With r²SCAN+D4, we obtain for Cl3F6Sb (#14) a ρ of 3.04 g/cm^3 and a formation energy ΔEcp relative to the most competing phases of -11 meV/atom.
Calculations on Mn2OSe (#115) with a study of an altermagnet's splitting in HSE06 (with r²SCAN+rVV10's k-mesh correction) yield an average altermagnetic splitting ⟨ΔE⟩ from HSE06 of 0.602 eV.
With r²SCAN+U, we obtain for CoO6ScZn3 (#160) an E_f of -2.1 eV per atom.
Calculations on Rb2Y2SnSe5 (P21/m) with r²SCAN+rVV10 yield a ρ of 4.38 g/cm^3, a formation energy ΔEcp relative to the most competing phases of 46 meV/atom and an atomization energy per atom of 4.42 eV per atom.
Calculations on beta-tellurium trioxide (gap: HSE06, wavelength: 589, thickness: 500) with r²SCAN with independent particles and HSE06's gap, at 589 nm yield a refractive index n at 589 nm (below the direct band gap) of 2.14 and a birefringence at 589 nm (if below the direct band gap) of 0.039.
With r²SCAN+U, we obtain for Co2F6K (#74) a maximum local magnetic moment of 3.13 μB, a saturation magnetisation μ_0M_s of 0.09 T and an energy of the lowest non-ferromagnetic order relative to the ferromagnetic state of -36 meV per magnetic atom.
With r²SCAN+U, we obtain for CuNa2NiO4 (#10) a cell volume per atom of 10 Å^3/atom.
Calculations on F2H2Na2O10S3 (#5) with r²SCAN+rVV10 yield a ρ of 2.08 g/cm^3, a formation energy ΔEcp relative to the most competing phases of 27 meV/atom and an atomization energy per atom of 4.10 eV per atom.